[DFT (r2SCAN)] Ge4S3SeTe4 [P3m1], on the lattice of Sn4S3SeTe4 (remark: doubtful: a control may not isolate what it is meant to, or may not be quite as described): DOS within ~0.4 eV of EF = 0.647 states/eV per atom
[DFT (PBE)] NiCu2Zn [P4/mmm], +2% biaxial strain in the (001) plane: calculated band gap = 0.0 eV